DFT results

formula  space group  case  method  remark  result  experiment
CdAlBiTe  R3m  temperature: 600, bands: hse06, carriers: holes, doping: 19  strained cells' stresses (r²SCAN+rVV10)  -  longitudinal (P-wave) modulus fed into AMSET 70 GPa  -
ordered Hg₀.₅Zn₀.₅Se  Pna2₁, no. 33  -  r²SCAN  -  ρ 6.80 g/cc; energy above the convex hull of competing phases 12 meV atom⁻¹; E_coh 2.29 eV/atom  -
Zr₂Ti₂Nb₅Pb  P4/mmm, no. 123  -  GGA-PBEsol  -  shear elastic modulus 28 GPa; elastic modulus 80 GPa  -
K₃CuSn₄  Pmmn, no. 59  -  HSE  -  calculated electronic band gap 0.9 eV  -
Ag₄AsSe₄Cl  P2₁, no. 4  -  r²SCAN  -  ΔE_f -0.2 eV/atom  -
La₂Pd₂O₅  P4₂/m, no. 84  -  HSE  -  calculated electronic band gap 2.9 eV  -
(21̄1̄6) ScAl₃O₆ surface  R3, no. 146  -  r²SCAN  -  surface energy 1.8 J/m^2  -
HgS  P6₃/mmc, no. 194  -  r²SCAN+D4  -  ρ 7.58 g/cc; electronic DOS g(E_F) 0.012 per eV per atom  HgS (phase not stated): density 7.73 g/cm³
RuVO₄  I4₁md, no. 109  -  r²SCAN  -  ΔE_f -1.9 eV/atom  -
LiNb₂O₄  Pnnm, no. 58  -  r²SCAN  -  volume per atom 11 Å³ per atom  -
(0001) V₂CrMnSi surface  R3m, no. 160  -  r²SCAN  may be polar  surface energy 2.4 J/m^2  -
Mg₄Ru₃OsB₁₆  Pm, no. 6  -  r²SCAN+rVV10  -  ΔE_f -0.2 eV/atom  -
Ca₅Sm₂Rh  C2/m, no. 12  -  GGA-PBEsol  -  volume per atom 36 Å³ per atom  -
Ba₃P  P3̄1m, no. 162  -  r²SCAN+rVV10  -  calculated electronic band gap 0.0 eV  -
NiGeO3  R-3  -  r²SCAN+U+rVV10  -  bulk elastic modulus 221 GPa  -
(102) BaSrAg₂O₄ surface  P4/mmm, no. 123  -  r²SCAN  -  work function φ 4.3 eV  -
(001) MoTc₂Si surface  P4₂/mmc, no. 131  -  r²SCAN  -  surface energy 2.1 J/m^2  -
Sc₃InS₆  R3, no. 146  -  r²SCAN  -  BTE-calculated LTC along the a axis at 300 K using r2SCAN 2.75 W/mK; b-axis lattice thermal conductivity at 300 K from the Boltzmann transport equation with r2SCAN 2.75 W/mK; c-axis lattice thermal conductivity at 300 K from the Boltzmann transport equation with r2SCAN 3.14 W/mK; Λ_50 at 300 K (phonon BTE, r2SCAN) 47.9 nm; r2SCAN-BTE orientationally averaged lattice thermal conductivity at 300 K in the isotopically pure limit 2.88 W/mK; proportion of heat-carrying phonon scattering due to four-phonon interactions in an r2SCAN BTE calculation at 300 K 5.9 %  -
(100) TlF surface  Fm3̄m, no. 225  -  r²SCAN+rVV10  -  surface energy 0.1 J/m^2  -
LiGeBS₄  I4̄, no. 82  temperature: 300, grain: 20  Boltzmann equation in the hybrid HSE06  -  average lattice thermal conductivity at 300 K from the Boltzmann transport equation (HSE06) 12.23 W/mK; HSE06 Boltzmann-transport lattice thermal conductivity κ_l along the poorest-conducting direction at 300 K 11.29 W/mK; κ_L,max/κ_L,min at 300 K (HSE06, BTE) 1.25; average fractional linewidth Γ/ω at T = 300 K from the HSE06 phonon BTE 1.00 %; relative coherence contribution to the lattice thermal conductivity at 300 K (BTE, HSE06) 1.00 %; κ_l,avg (HSE06, T = 300 K, grain size 20 nm) 3.2 W/mK  -
Ir₃Ge₂Te  P2₁/m, no. 11  -  Meep, on r²SCAN  -  dense-line contrast of the mask 95.3 %; mask's best-focus shift between two pitches 5.9 nm  -
ordered MoGe₀.₇₅Si₀.₂₅  R3, no. 146  spin-orbit: if heavy  isotropic Eliashberg theory in r²SCAN  -  superconducting transition temperature from isotropic Eliashberg theory 9.8 K  -
LiMgGa  P4/nmm  -  r²SCAN  -  photon-energy span of the hyperbolic band 0.00 eV; C* 7; lightness index L* 84; color coordinate a* -3; CIELAB yellow-blue coordinate b* -7; lowest principal plasma energy 4.39 eV  -
Bi₂Ti₂O₇  P4₁, no. 76  -  r²SCANh  -  volume per atom 13 Å³ per atom  -